Compound; System; Functional; Remark; Result
near-interfacial O_i defect in the a-SiO2/single-layer MoS2 heterostructure; 0.1 Å into the monolayer MoS2 from interface 1, bonded to 1 S at charge 0, bonded to 1 S at charge -2; r2SCAN+rVV10; "one site in one model; one charge is only metastable; includes a wider rearrangement of the stack; not converged with the cell's size; a charge may be bound only by the small cell; the same calculation in HSE06 missed its lab check"; -1/-2 transition energy above the valence-band top of single-layer MoS2 1.99 eV
an O vacancy near the interface of amorphous HfO2 on monolayer MoS2; 6.1 Å into the amorphous HfO2 from interface 2, at a site bonded to 3 Hf; r2SCAN+rVV10; "one site in one model; one charge is only metastable; not converged with the cell's size; a lower structure may be missing; the same calculation in HSE06 missed its lab check"; +2/+1 transition energy above the valence-band top of single-layer MoS2 3.27 eV
O vacancy near the interface of a-Al2O3 on ML MoS2; 5.3 Å into the amorphous Al2O3 from interface 2, at a site bonded to 3 Al; HSE06+D3(BJ); "one site in one model; one charge is only metastable; a nearby site is lower; a lower state of another sort isn't counted; not converged with the cell's size; a lower structure may be missing; this method missed its lab check"; "+2/+1 transition energy above the valence-band top of single-layer MoS2 3.42 eV; (+2/+1) thermodynamic charge transition level referenced to the conduction-band minimum of monolayer MoS2, positive downward -1.30 eV; E(+2/+1) − E_V, with E_V of amorphous Al2O3 4.30 eV; trap level (+2/+1) below E_C of a-Al2O3 1.13 eV; +2/0 transition energy above the valence-band top of single-layer MoS2 2.77 eV; (+2/0) thermodynamic charge transition level referenced to the conduction-band minimum of monolayer MoS2, positive downward -0.65 eV"